DFT results

Q: What does r2SCAN give for the (101) surface of Pt4PdNi5 (P4/mmm) (10.6 Å film) (remark: doubtful: the cells may differ in a second way, such as a distortion that only some of them made, so their differences needn't come from the stated change)?
A: The γ<sub>surf</sub> is 2.06 J/m^2.

Task: estimate the PBEsol+D3 result for a (010)-oriented surface of silicon carbide (SiC) (Amm2, orthorhombic) (9.4 Å thick layer) (remark: doubtful: it includes the strain energy of another functional's geometry).
Answer: γ<sub>surf</sub> 2.73 J/m^2
Experiment gives SiC (hexagonal, P63mc) a mean surface energy of 3 J/m².